We ran r2SCAN+rVV10 on rutile nickel dioxide and found that its formation energy is -0.8 eV/atom.
We ran r2SCAN meta-GGA on TiWRu3Al3 in Pmm2 and found that its formation energy is -0.3 eV/atom.
We ran HSE06 hybrid DFT on cubic YAgCuPb in No. 216 (remark: doubtful: it includes the strain energy of another functional's geometry) and found that its formation energy is -0.3 eV/atom.
We ran r2SCAN+D3(BJ) on trigonal Hf2PtS6 in No. 164 and found that its formation energy is -1.4 eV/atom.